Calculated properties

Task: estimate the PET-OMAD-S (machine-learned potential) result for W<sub>2</sub>GeSi<sub>3</sub> in Cm.
Answer: bulk modulus 208 GPa